First-principles data

Formula & Symmetry & Case & Theory & Remark & Result & expt. \\
\hline
cubic perovskite barium ruthenate & - & - & r²SCAN & - & formation energy per atom -2.02 eV per atom & - \\
triclinic NiTeSe$_5$ & No. 1 & - & r²SCAN+rVV10 & - & volume 26.0 A^3/atom & - \\
Tc4CN & P-6m2 & - & r²SCAN & - & formation energy per atom -0.16 eV per atom & - \\
monoclinic InCoTeO$_5$ & No. 4 & - & r²SCAN+U+rVV10 & - & formation energy per atom -1.40 eV per atom & - \\
rhombohedral GaMn$_4$WNbGe & No. 160 & - & r²SCAN+rVV10 & - & volume 14.3 A^3/atom & - \\
orthorhombic Ga$_6$FeCo$_5$Sr$_{12}$As$_6$O$_{18}$ & No. 21 & double counting: following, bands: r2scan, kelvin: 600 & r²SCAN+DMFT at 600 K, paramagnetic & - & gap in the paramagnetic DMFT spectral function 0.0 eV; largest persistent on-site moment along one axis in the paramagnetic DMFT solution 0.50 μ_B; highest DMFT-calculated instantaneous local moment along the quantization axis 2.04 μ_B & - \\
monoclinic Nb$_4$Ta$_2$C$_5$ & No. 12 & - & r²SCAN & - & formation energy per atom -0.72 eV per atom & - \\
Cr5B2 & Cmmm & - & r²SCAN & - & magnetization M 0.06 μB per atom & - \\
monoclinic TaAu$_2$F$_3$ & No. 15 & - & r²SCAN & - & calculated band gap E$_g$ 0.00 eV & - \\
monoclinic ScLaSr$_3$N$_4$ & No. 14 & - & r²SCAN & - & calculated minimum vertical gap between the valence and conduction bands 1.51 eV & - \\
monoclinic BiTlO$_4$ & No. 14 & - & r²SCAN & - & shear modulus 39 GPa; Young's modulus (Y) 106 GPa & - \\
orthorhombic AlInBaSi & No. 31 & - & r²SCAN & - & volume 27.4 A^3/atom & - \\
Sc5C3As & Pnnm & - & r²SCAN & - & volume 15.5 A^3/atom & - \\
MoF4 & C2/c & - & r²SCAN+U+rVV10 & - & volume 13.1 A^3/atom & - \\
Ca2AgAuAs2 & Pmmn & - & r²SCAN with spin-orbit coupling & - & E$_{inv}$ (r2SCAN, negative for inverted bands) -0.42 eV & - \\
La2PdS5 & Pmc21 & - & r²SCAN+rVV10 & - & magnetization M 0.00 μB per atom & - \\
Fe5CoSn2 & Amm2 & double counting: fixed, bands: r2scan, kelvin: 600 & r²SCAN+DMFT at 600 K with a fixed double counting & - & smaller of the magnetic-ion shares of the valence and conduction band edge states in DMFT, taken as 0 when no gap exists or a wide band sets it 0.00 %; DMFT lasting moment m averaged over the Fe sites 1.84 μ_B & - \\
HfMo2O5 & C2/m & - & r²SCAN & - & site magnetic moment (max.) 0.49 μ_B; saturation magnetic polarisation J$_s$ 0.00 T; ferromagnetic stabilization energy relative to the lowest competing magnetic order -4 meV per magnetic atom & - \\
tetragonal CoMn$_2$ & No. 139 & (001) facet & r²SCAN & - & γ$_{surf}$ 1.90 J/m^2 & - \\
NiCO3·5H2O & P-1 & - & HSE06 & - & calculated band gap E$_g$ 5.41 eV & - \\
orthorhombic Sn$_3$Se$_5$ & No. 62 & - & r²SCAN+rVV10 & - & magnetization M 0.00 μB per atom & - \\
hexagonal Pt$_3$Zr$_5$C & No. 193 & - & the RPA on formation and cohesion (on r²SCAN's orbitals) & from hcp Zr & E$_f$ (RPA) -0.95 eV per atom & - \\
BeSO4 & I-4 & - & r²SCAN+rVV10 & - & formation energy per atom -2.02 eV per atom & formation enthalpy -1196 kJ/mol (298 K) \\
triclinic YGdKCl$_4$ & No. 1 & - & HSE06 & - & calculated band gap E$_g$ 1.10 eV & - \\
trigonal Mn$_8$Ti$_2$ZrHf & No. 156 & - & r²SCAN & - & magnetization M 0.00 μB per atom & - \\
orthorhombic MnUO$_4$ (manganese uranate) & No. 74 & - & r²SCAN+U & - & D$_{calc}$ 7.59 g/cc; energy above the convex hull of competing phases -19 meV atom⁻¹ & density 7.54 g/cm³ (X-ray density) \\
TaFe2As3 & Pmn21 & - & r²SCAN+rVV10 & - & site magnetic moment (max.) 2.12 μ_B; saturation magnetic polarisation J$_s$ 0.00 T; unsigned degree of spin polarisation at E$_F$ 4 %; ferromagnetic stabilization energy relative to the lowest competing magnetic order -122 meV per magnetic atom & - \\
monoclinic Fe$_4$Nd$_2$SrBa$_5$O$_{15}$ & No. 9 & - & r²SCAN+U+rVV10 & 4f moments left out; the magnetic order is undecided & site magnetic moment (max.) 3.86 μ_B; saturation magnetic polarisation J$_s$ 0.28 T; ferromagnetic stabilization energy relative to the lowest competing magnetic order -71 meV per magnetic atom & - \\
orthorhombic Fe$_6$CoNi$_{16}$Si$_7$O$_{40}$ & No. 44 & - & r²SCAN & - & D$_{calc}$ 5.35 g/cc; energy above the convex hull of competing phases 28 meV atom⁻¹; cohesive energy 5.44 eV per atom & - \\
trigonal TcTi$_2$O$_6$ & No. 162 & - & r²SCAN & - & site magnetic moment (max.) 1.67 μ_B; saturation magnetic polarisation J$_s$ 0.00 T; ferromagnetic stabilization energy relative to the lowest competing magnetic order -50 meV per magnetic atom & - \\
CoBeSi & P4/nmm & - & r²SCAN & - & D$_{calc}$ 5.14 g/cc; energy above the convex hull of competing phases 278 meV atom⁻¹; cohesive energy 4.47 eV per atom; density of states at the Fermi level 0.64 per eV per atom & - \\
orthorhombic CoCuRbO$_2$ & No. 69 & - & r²SCAN+U & - & site magnetic moment (max.) 2.42 μ_B; saturation magnetic polarisation J$_s$ 0.00 T; ferromagnetic stabilization energy relative to the lowest competing magnetic order -45 meV per magnetic atom & - \\